DFT results

Rh<sub>3</sub>Cu<sub>2</sub>Pd (space group P-62m) was studied in r2SCAN+rVV10, where its net magnetic moment equals 0.5 μB/atom.